Calculated properties

| formula | system | functional | remark | result |
|---|---|---|---|---|
| bilayer of PtSSe (Se-Pt-S from the bottom) on H-MoTe2 sliding from AbA BaC to AbA CbA stacking | sites lettered from the bottom, anions in capitals, strained to a common lattice | DFT (LDA) | not checked against measurements | peak interlayer shear stress (out of AbA BaC stacking) 694 MPa |
| a parallel bilayer of MgCl2 on PtS2 sliding from AbC AbC to AbC BcA stacking | sites lettered from the bottom, anions in capitals, strained to a common lattice | DFT (LDA) | not checked against measurements | peak interlayer shear stress (out of AbC AbC stacking) 302 MPa |
| a bilayer of H-WSeTe (Te-W-Se from the bottom) on H-WSeTe (Se-W-Te from the bottom) sliding from AbA BaB to AbA CbC stacking | sites lettered from the bottom, anions in capitals | r2SCAN+rVV10 | not checked against measurements | peak interlayer shear stress (out of AbA BaB stacking) 760 MPa |
| bilayer of GaSe-type In2SeTe (Te-In-In-Se from the bottom) on GaSe-type In2SeTe (Se-In-In-Te from the bottom) sliding from AbbA BaaB to AbbA CbbC stacking | sites lettered from the bottom, anions in capitals | r2SCAN+rVV10 | not checked against measurements | peak interlayer shear stress (out of AbbA BaaB stacking) 289 MPa |
| bilayer of ZrSSe (S-Zr-Se from the bottom) on GaSe sliding from AbbA BaC to AbbA CbA stacking | sites lettered from the bottom, anions in capitals, strained to a common lattice | DFT (LDA) | not checked against measurements | peak interlayer shear stress (out of AbbA CbA stacking) 458 MPa |
| a bilayer of GaSe-type GaInTe2 (Te-Ga-In-Te from the bottom) sliding from AbbA BccB to AbbA CaaC stacking | sites lettered from the bottom, anions in capitals | DFT (LDA) | not checked against measurements | peak interlayer shear stress (out of AbbA BccB stacking) 419 MPa |
| parallel-stacked WSi2N4 bilayer on the sliding path from AbBcBbA BcCaCcB to AbBcBbA CaAbAaC stacking | at -4% biaxial strain, sites lettered from the bottom, anions in capitals | r2SCAN+rVV10 | not checked against measurements | peak interlayer shear stress 440 MPa; 2D elastic constant C11 of one layer 757.1 N/m; 2D elastic constant C12 of one layer 254.4 N/m |
| antiparallel bilayer of CdI2-type ZnBr2 on SnSe2 sliding from AbC AcB to AbC BaC stacking | sites lettered from the bottom, anions in capitals, strained to a common lattice | DFT (LDA) | not checked against measurements | peak interlayer shear stress (out of AbC AcB stacking) 291 MPa |